Simulation summary

At the HSE06-D3(BJ)//r2SCAN+rVV10 with a CCSD(T) cluster correction level, the etch step (*Si)2SiCl2 + H2O(g) → (*Si)SiCl2(OH) + *SiH (H2O breaking the Si-Si back bond; once the site has reacted with 1 Cl2) on silicon (100) surface in the 2×1 reconstruction with one chlorine atom at each end of every dimer (1.18 nm² cell) (remark: r2SCAN+rVV10 missed its lab check on barriers; includes the strain of a crowded layer) shows a barrier height ΔE‡ above the adsorbed pre-reaction complex of 0.44 eV, a ΔE‡ measured from the separated reactants of 0.31 eV, an activation energy of the reverse reaction of 1.89 eV and an overall energy barrier (largest rise from any state to a later one) of 0.44 eV.
At the HSE06-D3(BJ)//r2SCAN+rVV10 level, the etch step (*O)SiF3 + CH2F2(g) → *OCH2F + SiF4(g) (CH2F2 breaking the last Si-O back bond; once the site has reacted with 2 HF) on hydroxylated α-cristobalite SiO2(101) (4.9 OH/nm², single silanols) (1.63 nm² cell) (remark: r2SCAN+rVV10 missed its lab check on barriers) shows a barrier height ΔE‡ above the adsorbed pre-reaction complex of 2.73 eV, a ΔE‡ measured from the separated reactants of 2.39 eV and a backward activation energy Ea,b (adsorbed products as reference) of 2.77 eV.